Simulation summary

Task: estimate the mBEEF result for a neutral missing Se atom (next to 3 Ga and 3 In) in ordered In0.8Ga0.2Te0.6Se0.4 (Cm) (30-atom simulation cell).
Answer: electronic DOS in a window of about ±0.4 eV centered on the Fermi energy 0.347 states/eV per atom